1. MoNiB2 (P21/m): r2SCAN lattice parameter a 3.688 Å, b-axis length 3.034 Å, c-axis lattice parameter 6.609 Å
2. RhPt2CuAl8 (P422), Ga_Al, substituted fraction x = 1/16: PBEsol lattice parameter a 6.004 Å, c-axis lattice parameter 5.182 Å, mean dopant–neighbour distance over the 15 closest atoms 2.997 Å, ΔV_atom/V_atom 0.083 %